Simulation summary

With DFT-PBEsol, we obtain for sinoite (disilicon dinitride oxide) (+1.12% shear strain between [001] and [100]) a static ε_r of 6.3. Measurements on unstrained Si2N2O (Cmc21) find a static permittivity of 4.8 (ceramic, at 10 GHz).
With DFT-PBEsol, we obtain for Na3La3S3Te2Se in No. 8 a static ε_r of 15.0.
Calculations on the cesium rubidium aluminum sulfide CsRbAl2S4 in No. 5 with DFT-r2SCAN yield a static ε_r of 7.7.
Calculations on the potassium rubidium thallium sulfide KRb3Tl4S4 in No. 156 with DFT-PBEsol yield a static ε_r of 9.9.